Compound  System  Functional  Remark  Lowest segregation energy E$_{seg}$,min with respect to the most stable solute site in bulk Cu (negative if bound) [eV]
Cl solute at the Σ13(510)[001] symmetric tilt grain boundary of fcc Cu  areal solute density 1.02 atoms/nm²  DFT-PBEsol  the same calculation in r2SCAN missed its lab check  -1.22